According to HSE, PdPtSi2 (P4mm) (-0.5% uniaxial strain along [100]) has a calculated energy gap of 0.00 eV.
According to PET-OMat-S (machine-learned potential), tetragonal Pt$_{4}$Al (#87) has a single-crystal elastic constant C44 of 56.40 GPa, a ν$_{H}$ of 0.412, a polycrystalline P-wave velocity of 3.949 km/s, a polycrystalline shear wave velocity of 1.531 km/s and a Debye temperature from elastic constants of 208.0 K.
At the GGA-PBEsol level, monoclinic ordered Zn$_{0.5}$Cd$_{0.5}$Se$_{2}$ (#14) shows a bulk modulus of 63 GPa.
At the PET-MAD-S 1.6+D3(BJ) (machine-learned potential) level, monoclinic C$_{6}$H$_{18}$Si$_{2}$S (#15) shows an E$_{form}$ of -0.26 eV per atom.